At the r²SCAN + Boltzmann transport with a constant mean free path level, Zr3AlN [Cmcm] (r2SCAN structure, axes a < c < b) (remark: this method missed its lab check; so anisotropic that a polycrystal's value can lie far from the mean) shows a nH(295 K) from the magnitude of the mean Hall coefficient of 1.46 ×10²² cm⁻³ and a μH(295 K) per nm of mean free path of 2.71 cm2/V·s.
According to transition-state theory on optB88-vdW//r²SCAN+rVV10, the reaction MoCl5 → MoCl4* + Cl* at a full inhibitor layer of (dimethylamino)trimethylsilane (bound by SiMe3(NMe2) + H* → SiC3H9* + C2H7N; 2.5 per nm²) on amorphous HfO2 with 6.7 OH per nm² (1.19 nm² cell, gas at 10 Pa) (remark: not checked against measurements; one patch of a glass that a learned potential made; the product can fall back, so it assumes a further step that takes 1 s; with estimated vibrations) has a log10 of the site-normalized net reaction rate in s⁻¹ at 250 °C, with competing channels neglected of -15.5, a log10 of the site-normalized net reaction rate in s⁻¹ at 400 °C, with competing channels neglected of -15.2 and a log10 of the site-normalized net reaction rate in s⁻¹ at 550 °C, with competing channels neglected of -14.9.
At the DFT (r2SCAN) level, a Ga atom (bonded to 4 O; 2.68 Å from the defect) at an O vacancy holding two H (charge 0; as two H on metals; the missing O was bonded to 3 Ga; nearest metals Ga at 1.6 Å, Ga at 1.8 Å, Ga at 2.7 Å, Ga at 2.8 Å and Ga at 3.4 Å) in non-crystalline Ga2O3 (remark: such values missed their lab check; a learned potential made the glass; the sign means little, as η is near 1) shows a NQCC C_Q for Ga-71 of 5.6 MHz and an electric field gradient asymmetry parameter of 0.93.
At the HSE06 ΔSCF on r²SCAN+rVV10 geometries level, an O atom (bonded to C, and to Zn of the surface) of intact adsorbed HCOOH on clean surface of InGaZnO4 in the amorphous phase (surface coverage 0.86 nm⁻²) (remark: not checked against measurements; one small patch, and a learned potential made the glass; at best metastable, as a reacted form is lower; less sure, as electrons probably drifted into a level that the hole pulls down) shows an O 1s binding energy shift relative to O bonded to C in gas-phase HCOOH of 0.13 eV.
At the B2GP-PLYP-D3(BJ)//ωB97X-D3(BJ) level, the gas-phase electron-impact dissociative ionization e + CoF(NH2) → Co(NH2)⁺ + F + 2e (remark: not checked against measurements) shows a thermochemical reaction threshold ΔE(0 K) of 12.75 eV.
According to r²SCAN+rVV10, the reaction [C3H4F3S]* + MoCl5 → Cl* + [C3H4F3S]MoCl4 at a full inhibitor layer of CF3C2H4SH (bound by CF3C2H4SH + NH2* → C3H4SF3* + NH3; 3.4 per nm²) on a-Si3N4 with 4.3 NH2/nm² and 4.3 NH/nm² (1.16 nm² supercell) (remark: not checked against measurements; an unconfirmed saddle; its edge-sharing tetrahedra may be unusually reactive; one patch of a glass that a learned potential made; the slab has a lower form) has an apparent barrier (transition state vs. separated reactants) of 0.68 eV and an activation barrier from the adsorbed state of 1.35 eV.
According to transition-state theory on r²SCAN+rVV10, the reaction Ru(tmm)(CO)3 → Ru(tmm)(CO)2* + CO* (Ru(tmm)(CO)3 = tricarbonyl(trimethylenemethane)ruthenium) at a full inhibitor layer of aniline (bound by aniline → C6H6N* + ½ H2; 5.4 per nm²) on bare Cu(111) (1.48 nm² cell, gas at 10 Pa) (remark: not checked against measurements; a higher saddle may lie on the way; a surface atom is drawn up, over an unknown barrier; an unconfirmed saddle; with estimated vibrations) has an Ea(from adsorbed state, 250 °C) in the Arrhenius rate law of 2.33 eV, a lg(A/s⁻¹) for the forward reaction of the adsorbed reactant, T = 250 °C of 13.0, a decadic logarithm of the rate coefficient in s⁻¹ for reaction out of the adsorbed state at 250 °C of -9.4, a log10 of the reverse rate constant in s⁻¹ at 250 °C of 10.8 and a log10 of the one-way (forward) rate per site in s⁻¹ at 250 °C, with no reverse reaction of -20.3.
At the r²SCAN-D4//ωB97X-D3(BJ) level, the gas-phase dissociative electron attachment e⁻ + MoO2Cl(OMe) → MoOCl(OMe)⁻ + O (remark: not checked against measurements) shows a thermochemical reaction threshold ΔE(0 K) of 5.30 eV.
According to CCSD(T)//ωB97X-D3(BJ), the gas-phase dissociative ionization e⁻ + PCl2(NHMe) → PCl2⁺ + NHMe + 2 e⁻ (remark: not checked against measurements) has a thermochemical reaction threshold ΔE(0 K) of 11.93 eV.
At the DFT (PBEsol) level, LiMgAuSn [F-43m] (relaxed using the r2SCAN functional) (remark: the lattice has imaginary phonons at 295 K in one or more functionals) shows a Sharvin conductance per unit area through the (001) plane of 0.290 ×10¹⁵ S/m², a Sharvin conductance per unit area through the (110) plane of 0.290 ×10¹⁵ S/m² and a Sharvin conductance per unit area through the (111) plane of 0.302 ×10¹⁵ S/m².
At the DFT (r2SCAN) level, an In atom (bonded to 5 O and 1 H; to 6 O without the defect; 1.97 Å from the defect) at an O vacancy holding two H (charge +2; as one H on metal and a hydroxyl; the missing O was bonded to 1 In and 2 Ga; nearest metals Ga at 2.0 Å, In at 2.0 Å, Ga at 2.5 Å, Zn at 3.5 Å and Ga at 3.5 Å) in amorphous 2:3:1 indium-gallium-zinc oxide (remark: not checked against measurements; a learned potential made the glass; without the cell's charged background, about 0.2 eV higher per unit of positive charge; with the core hole its sign may differ) shows an initial-state In 1s core-level shift (CLS) from the mean In binding energy in the defect-free film of 0.43 eV and a ΔEB(In 1s, initial state) with respect to the same site in the defect-free cell of 0.40 eV.
At the harmonic transition-state theory on optB88-vdW//rev-vdW-DF2 level, PF2(ads) → PF(ads) + F(ads) on Si-terminated IrSi(011) (axes b < a < c) (remark: the same calculation in rev-vdW-DF2 missed its lab check on barriers) shows a log10 of the rate constant of the forward reaction in s⁻¹ at 200 °C of 8.8, a log10 of the rate constant of the forward reaction in s⁻¹ at 300 °C of 9.5, a log10 of the rate constant of the forward reaction in s⁻¹ at 400 °C of 10.0 and a common logarithm of the rate constant of the back reaction in s⁻¹ per site, at 300 °C and unit coverages of 0.9.
According to r²SCAN+rVV10, wurtzite-structure GaN containing 12.5 at.% zinc and 12.5 at.% tin relative to total cations (no applied stress, one SQS realization with cell contents Ga36Zn6Sn6N48, uniformly poled (one domain)) (remark: not checked against measurements) has an elastic modulus C11 of 327 GPa, an elastic modulus C12 of 131 GPa, an elastic modulus C13 of 98 GPa, an elastic modulus C33 of 351 GPa and an elastic modulus C44 of 84 GPa.
According to PBE0-D3(BJ)//ωB97X-D3(BJ), the pre-abstraction complex for WO2Cl2 + CH3 → WO2Cl + CH3Cl (gas phase) (spin multiplicity 2) (remark: not checked against measurements; strong spin-orbit coupling is left out) has an enthalpy change from the free reactants at 298 K of -6.3 kJ mol⁻¹.
According to r²SCAN+rVV10, the reaction Si-O + NH3 → Si-NH2 + H-O of one molecule with one Si-O bond in amorphous Si36F8O68 representing fluorosilicate glass (SiOF) with 7 at.% F (at one Si–O bond (1.61 Å) chosen for its low-lying transition state, where the attacked Si has 1 F and 3 O neighbors and the leaving O has 2 Si neighbors and a bond angle of 135°) (remark: barely checked against measurements; the glass is a bond-switching model; other bonds change too; probably about 0.2 eV too low, to judge by coupled cluster on molecules; includes the molecule's move from another atom, where it may react more easily) has an Ea (from the molecule's lowest state next to the bond) of 1.11 eV.
According to CCSD(T)//PBE0-D3(BJ), the gas-phase reaction Zn(OMe)2 → ZnH(OMe) + HCHO (remark: not checked against measurements) has a single-step enthalpy barrier at 298 K of 154.4 kJ mol⁻¹.
At the r²SCAN on HSE06 geometries level, the point defect Cu(Hf) in ordered Hf0.5Zr0.5O2 [Pc] (polar orthorhombic phase, Hf and Zr in alternate (001) planes, charge -1, spin 1, about C1 symmetry, nucleus: O with 1 Cu at 1.93 Å and 2 Zr at 2.04 to 2.16 Å, 1.93 Å from the atom with the most spin) shows a ¹⁷O quadrupolar coupling constant CQ of -5.92 MHz and a ∫(ρ↑ − ρ↓) dV over the atom's Voronoi cell of 0.246 electrons.
According to DFT (r2SCAN), an O atom (bonded to 3 In and 1 Zn; 2.86 Å from the defect) at interstitial H (charge -1; as H on metal; nearest metals Zn at 1.6 Å, Zn at 1.7 Å, In at 3.0 Å, Zn at 3.3 Å and In at 3.4 Å) in non-crystalline In-Zn oxide of metal composition In:Zn = 2:1 (remark: such values missed their lab check; a learned potential made the glass; usually not the lowest form at this charge) has an oxygen-17 quadrupolar coupling C_Q of -1.21 MHz and an electric field gradient asymmetry parameter of 0.75.
According to r²SCAN ΔSCF on r²SCAN+rVV10 geometries, a C atom (in C2H5; bonded to 2 H and C, and to Ir of the surface) of reacted ZnEt2 (split into C2H5Zn (on Ir) and C2H5 (on Ir)) on Ir(111) slab with a p(2×2) array of O adatoms in threefold fcc positions (¼ monolayer) (surface coverage 0.98 nm⁻²) (remark: its lab check passed, but had no case like this; other products may be lower) has a binding energy of the C 1s photoemission line (zero at the Fermi level, calibrated using one measured line) of 282.69 eV.
At the rev-vdW-DF2 level, CO adsorbed on the Al/Ni-terminated NiAl(110) surface (remark: this method missed its lab check on binding energies) shows a ΔG of adsorption at 200 °C and a pressure of 10 Pa, harmonic adsorbate model of -0.14 eV, a ΔG of adsorption at 300 °C and a pressure of 10 Pa, harmonic adsorbate model of 0.08 eV and a ΔG of adsorption at 400 °C and a pressure of 10 Pa, harmonic adsorbate model of 0.31 eV.
At the hybrid DFT (HSE06) level, SrGa2H2 [P-3m1] (r2SCAN structure) (remark: its Fermi surface is small, so slight doping could change this greatly) shows a mean Fermi velocity vF of 5.11 ×10⁵ m/s.
At the transition-state theory on r²SCAN+rVV10 level, the reaction HfCpCl3 → Hf(C5H5)Cl2* + Cl* (HfCpCl3 = trichloro(cyclopentadienyl)hafnium) at a full inhibitor layer of acetic acid (bound by AcOH → C2H3O2* + ½ H2; 7.6 per nm²), less one molecule per cell, on clean Ru(0001) (supercell area 1.57 nm², p_gas = 10 Pa) (remark: not checked against measurements; from a constrained structure, not a true saddle; the inhibitors move aside, over an unknown barrier; with estimated vibrations) shows a lg(A/s⁻¹) for the forward reaction of the adsorbed reactant, T = 250 °C of 11.8 and a decadic logarithm of the rate coefficient in s⁻¹ for reaction out of the adsorbed state at 250 °C of -14.1.
At the ωB97M(2)//PBE0-D3(BJ) level, the gas-phase reaction SiMe(NMe2)3 + HF → SiF(NMe2)3 + CH4 (remark: not checked against measurements; the barrier from the reactants' complex may be much higher) shows a ΔH^‡ at 298 K for one step, referenced to isolated reactants of 151.1 kJ mol⁻¹.
At the r²SCAN-D4//ωB97X-D3(BJ) level, the gas-phase dissociative ionization e⁻ + AlH2(iPr) → AlH2 + iPr⁺ + 2 e⁻ (remark: not checked against measurements) shows a thermochemical reaction threshold ΔE(0 K) of 10.10 eV.